HSE06+D3 gives orthorhombic CO$_{2}$ in Pnma, No. 62 (under 4 GPa pressure) (remark: doubtful: two programs disagree under rVV10) a cell parameter a of 8.537 Å.
r2SCAN predicts that orthorhombic Al$_{3}$Sb$_{2}$As in Cmcm, No. 63 (uniaxially strained by -2.4% along [001]) has a cell parameter a of 12.17 Å, a lattice constant b of 6.979 Å, a unit cell dimension c of 6.055 Å, a mass density of 5.160 g/cc, a mean nearest-neighbour distance of 2.697 Å and a min. As–1NN distance of 2.602 Å.
r2SCAN predicts that tetragonal MnPd$_{8}$ in I4/mmm, No. 139 ((110) in-plane biaxial strain of -1%) has a cell parameter a of 8.314 Å, a unit cell dimension c of 3.858 Å, a mass density of 11.29 g/cc, a mean nearest-neighbour distance of 2.721 Å, a min. Pd–1NN distance of 2.713 Å and a maximum first-shell bond length around palladium of 2.804 Å.
PBEsol gives Si3Ta2C2N3 in R3m (at 16 GPa) a cell parameter a of 2.784 Å, a unit cell dimension c of 38.50 Å, a mass density of 9.872 g/cc, a mean nearest-neighbour distance of 1.974 Å and an average Ta-site bond length (6 nearest neighbors) of 2.264 Å.